First-principles data

* Ti2HfSiO8 (Pmmn, #59), using the HfSn2SiO8 cell parameters: GGA-PBEsol median energy of the optical transitions 5.791 eV